Calculated properties

Ca₃As₂ (P3̄m1) by MGGAC → computed band gap 1.5 eV
Hf2SnPtSe8 (P2/m) by sX-LDA → computed band gap 0.0 eV
Sc₂Co₅NiB₄ (Cmmm) by DFT-PBEsol → computed band gap 0.0 eV
MoWGe₂Si₂ (Cmmm) by HISS → computed band gap 0.0 eV